DFT results

When LaPd3Zn2 (P6/mmm) is calculated with r²SCAN, the calculated energy gap is 0.00 eV.

We ran r²SCAN on CaPd2Au3 (P6/mmm) and found that its calculated energy gap is 0.00 eV.

We ran HSE on Ba4PaIr3O12 (R-3m) and found that its calculated energy gap is 1.69 eV.

We ran HSE on TlCuFeF6 (C2) and found that its calculated energy gap is 3.82 eV.